gaseous BMe2(NC4H8), name: dimethyl(pyrrolidino)borane by ωB97X-D3(BJ) -> r(B-C) (center to ligand) 1.589 Å, d(B–N) 1.402 Å, carbon–boron–carbon angle 120 deg, carbon–boron–nitrogen angle 120 deg
exchange reaction BH(CH₃)₂(g) + AlH₃(g) → BH₂CH₃(g) + AlH₂(CH₃)(g) by ωB97X-D3(BJ) -> internuclear separation of the reacting B–C bond in the first reactant 1.57 Å, BO_Mayer(B–C) of the reacting bond in reactant 1 1.17, atomic charge of B in the first reactant from Hirshfeld population analysis 0.19 e, second reactant's reacting Al–H bond length 1.59 Å, Mayer bond index for the Al-H bond that reacts in the second reactant 0.95, Hirshfeld partial charge on the Al atom of the second reactant 0.49 e